Calculated properties

## one adsorbed Na atom on an Ta(110) substrate
PBEsol results
remark: the same calculation in r2SCAN+rVV10 missed its lab check on metal adatoms
adsorption energy referenced to the isolated gas-phase atom (negative if bound): -2.282 eV

## S solute at the (11$\bar{2}$2)[1$\bar{1}$00] symmetrical tilt grain boundary in hcp Ru, 0.95 nm² per solute atom
RPBE results
remark: the same calculation in r2SCAN missed its lab check
energy change on moving the solute from a substitutional site in bulk Ru to the most stable segregation site: -0.82 eV

## hydroxylated β-Ga$_{2}$O$_{3}$(010) bearing 5.8 terminal and 5.8 bridging OH groups per nm², reaction O-H* + SiCl4 → O-SiCl3* + HCl (first ligand exchange), calculated in a cell of 1.37 square nanometers
transition-state theory on rev-vdW-DF2//r2SCAN+rVV10 results
remark: r2SCAN+rVV10 missed its lab check on barriers; a higher saddle may lie on the way; other bonds change too
log10 of the first-order rate constant in s⁻¹ for barrier crossing from the adsorbed state at 100 °C: 6.1
log10 of the first-order rate constant in s⁻¹ for barrier crossing from the adsorbed state at 200 °C: 8.0
log10 of the first-order rate constant in s⁻¹ for barrier crossing from the adsorbed state at 300 °C: 9.3
log10 of the first-order rate constant in s⁻¹ for barrier crossing from the adsorbed state at 400 °C: 10.1

## hexagonal BN, nearest-neighbor $\mathrm{Si_{B}}$–$\mathrm{Si_{B}}$ pair, at the measured lattice, charge +1, spin 1/2, about C1 symmetry, nucleus: Si with 4 N at 1.65 to 1.93 Å, part of the defect, 2.81 Å from the atom with the most spin
r2SCAN on HSE06 geometries results
remark: the isotropic part lacks core polarization
Fermi-contact hyperfine coupling a for silicon-29: 2.23 MHz
axial component b of the ²⁹Si hyperfine tensor (A∥ = a + 2b): -0.80 MHz